Calculated properties

Compound	Space group	System	Method	Remark	Result
ZnGaInO₄	P2/m	zinc-on-indium antisite defect, ordered cation arrangement, at the In site with 6 O nearest neighbours, mean distance 2.19 Å, net magnetization 1 μB in charge state 0 and 0 μB in charge state -1, metastable structure in charge state -1	HSE06	such barriers missed their lab check, and real ones can be far lower	height of the crossing point above the initial-state minimum in the configuration coordinate diagram, electron capture at q = 0 0.99 eV
Ti₂N	P4₂/mnm	oxygen hopping between interstitial positions, slowest diffusion direction, parallel to the (001) plane	PBEsol + harmonic transition-state theory on rescaled r2SCAN geometries and vibrations	not checked against measurements; one saddle of the network is mostly a move of host atoms, with an assumed prefactor	log₁₀[D(100 °C)/(m² s⁻¹)] -47.4; log₁₀[D(400 °C)/(m² s⁻¹)] -29.1; log₁₀[D(800 °C)/(m² s⁻¹)] -20.6; activation energy for diffusion from the Arrhenius slope at 400 °C 3.04 eV; log10 of the diffusion pre-exponential factor D0 (m²/s) at 400 °C -6.3
process HF + SiF(GeH₃)₃ → SiF₂(GeH₃)₂ + GeH₄ in the aqueous phase	-	1 M undissociated species in pure water, implicit solvent only	ωB97M-V/C-PCM//B3LYP-D4	checked against only a few measurements	ΔG_rxn at 25 °C -117.3 kJ mol⁻¹
W(110) bearing 0.9 terrace Cl per nm²	-	etch step *WOCl + *Cl → WOCl2(g) (the W is an adatom, and takes Cl from the terrace), simulation cell with a 1.13 nm² cross-section parallel to the surface	r2SCAN+rVV10	-	zero-point-energy contribution to the activation barrier -0.02 eV
O vacancy near the interface of SiO₂ on the polar faces of 4H-SiC	-	5.2 Å into the amorphous SiO2 from interface 1, the Si face, (0001), of 4H-SiC against SiO2, total charge 0, reaction: Si-Si + H2 → Si-H + H-Si	HISS	one path at one site in one model; not checked against measurements	forward activation energy 2.08 eV; reverse barrier 3.70 eV; reaction energy, ΔE -1.62 eV
F-covered amorphous SiO₂ (4.1 F atoms/nm²)	-	ligand transfer F* + AlCl(CH3)2 → CH3* + AlFCl(CH3), which hands CH3 to a top Si atom (originally bonded to 3 O and 1 F), simulation cell with a 1.45 nm² cross-section parallel to the surface	transition-state theory on ωB97M-V//r2SCAN+rVV10	r2SCAN+rVV10 missed its lab check on barriers; a higher saddle may lie on the way; one patch of a glass that a learned potential made	lg(r/s⁻¹) per free surface site at 150 °C, starting from the gas at a pressure of 1 Torr -7.8; lg(r/s⁻¹) per free surface site at 250 °C, starting from the gas at a pressure of 1 Torr -6.5; lg(r/s⁻¹) per free surface site at 350 °C, starting from the gas at a pressure of 1 Torr -5.5; log10 of the rate coefficient in s⁻¹ for crossing the activation barrier from the adsorbed state, 150 °C -4.8; log10 of the rate coefficient in s⁻¹ for crossing the activation barrier from the adsorbed state, 250 °C -1.7; log10 of the rate coefficient in s⁻¹ for crossing the activation barrier from the adsorbed state, 350 °C 0.3
Si at the Σ9 (221)[1-10] symmetric tilt grain boundary in fcc Rh	-	1.15 solute atoms per nm²	r²SCAN	this method missed its lab check	minimum segregation energy over all sites, relative to the most stable bulk Rh site (negative if bound) -0.55 eV
gaseous V(NH2)3	-	name: triamidovanadium	r2SCAN-D4//ωB97X-D3(BJ)	the singlet is spin-contaminated, so the true gap is probably about twice this	singlet–triplet electronic energy gap (ES − ET) 0.38 eV
gaseous BHI2	-	name: diiodoborane	ωB97M-V without VV10//ωB97X-D3(BJ)	-	μ_tot 0.19 D
reaction MoH2Cp2* → MoH2(cyclo[CCHCHCHCH])(Cp)* + H* on Si-terminated tetragonal MoSi2(112) precovered with 15.7 Si per nm²	-	1.65 nm² of surface per periodic cell	optB88-vdW//rev-vdW-DF2	the same calculation in rev-vdW-DF2 missed its lab check on clean surfaces' barriers; the barrier may be far too high, as the path may not begin at the reactant's lowest pose; the surface itself rearranges; the layer rearranges into a lower form than its reference; the search may have missed a lower arrangement of the layer; the layer is metastable	TS energy vs. gas-phase reactant 0.18 eV
Si dangling bond with three Si back-bonds in the near-interface region of Si(001) covered by SiO₂, model 3	-	0.8 Å into the Si from interface 2, total charge -1, reaction: Si-H + H in a bond of the channel → bare Si + H2	HISS	one path at one site in one model; the bonds that change differ from those named; the same calculation in HSE06 missed its lab check	energy of the transition state relative to the neutral dangling bond alone, H2 in the gas and an electron at the conduction edge of Si 1.19 eV
an N dangling bond (backed by two Si) near the interface of Si3N4 on Si(001)	-	0.0 Å into the Si from interface 2, total charge +1, reaction: among the atoms of N-H + H in a bond of the channel, a step that breaks Si-H and Si-H and forms Si-Si and N-H	r2SCAN + transition-state theory with a kT/h prefactor	one path at one site in one model; a more direct path may be much lower; the same calculation in HSE06 missed its lab check	log10(k_reverse [s⁻¹]) at 125 °C, incl. ZPE -11.8; log10(k_reverse [s⁻¹]) at 400 °C, incl. ZPE -1.5
bare NiAl(110)	-	B atom (in B2H5; bonded to 3 H and B, and to Ni and Al of the surface) of reacted B2H6 (split into B2H5 (on Al and Ni) and H (on Ni)), coverage 1.08 per nm²	r2SCAN ΔSCF on r2SCAN+rVV10 geometries	its lab check passed, but had no case like this; other products may be lower	B 1s XPS peak position on a Fermi-referenced binding-energy scale calibrated with one measured line 188.75 eV
gaseous RuI3	-	name: ruthenium triiodide	r2SCAN-D4//ωB97X-D3(BJ)	not checked against measurements; a ground state's spin is unsure	first adiabatic ionization energy 8.18 eV
gaseous InH2(NMe2)	-	name: (dimethylamido)dihydridoindium	ωB97X-D3(BJ)	-	net atomic charge of indium in the Hirshfeld scheme 0.51 e; partial charge (Hirshfeld) per terminal H on the central In -0.14 e; Hirshfeld (stockholder) charge on the dimethylamido moiety -0.23 e
one He atom on free-standing monolayer 1H-WSe2 with two Se vacancies, one in each face and as close as they can be	-	-	transition-state theory on HSE06-D3(BJ) on r2SCAN+rVV10 geometries	not checked against measurements; bonds of the sheet break open; rough, by a factor of ten or more; no tunnelling	base-10 logarithm of the membrane-crossing rate per opening in s⁻¹ from the gas phase at 1 bar and 25 °C -64.4; base-10 logarithm of the membrane-crossing rate per opening in s⁻¹ from the gas phase at 1 bar and 400 °C -24.8